Compound & System & Functional & Remark & Rice-Wang change in the work of separation per solute atom (negative if embrittling) (solute left where the cleavage finds it) [eV] \\
\hline
Sn at the Σ13 (510) symmetric tilt grain boundary about [001] in bcc Mo & solute coverage of one atom per 0.76 nm² & DFT (PBEsol) & only its sign in r2SCAN was checked against measurements & -1.57 \\